DFT results

At the HSE06 level, C on O's site next to Ca on Ga's site in beta-Ga2O3 in C2/m (charge 0, spin 1/2, on the O site with 3 Ga at a mean 1.91 Å and the Ga site with 6 O at a mean 2.00 Å, about C1 symmetry, nucleus: Ga with 3 O at 1.84 to 1.87 Å and 1 C at 1.95 Å, 1.95 Å from the atom with the most spin) (remark: the isotropic part lacks core polarization) shows a principal value of A(⁶⁹Ga) closest to zero of -88.5 MHz, a middle principal value of A(⁶⁹Ga) by magnitude of -112 MHz and a ⁶⁹Ga A-tensor eigenvalue of largest magnitude of -119 MHz.

According to HSE06, interstitial Au in wurtzite GaN in P63mc (charge +2, spin 1/2, about Cs symmetry, nucleus: Ga with 4 N at 1.95 to 1.98 Å, 2.75 Å from the atom with the most spin) (remark: the isotropic part lacks core polarization) has a principal value of A(⁶⁹Ga) closest to zero of -15.2 MHz, a middle principal value of A(⁶⁹Ga) by magnitude of -16.9 MHz and a ⁶⁹Ga A-tensor eigenvalue of largest magnitude of -17.2 MHz.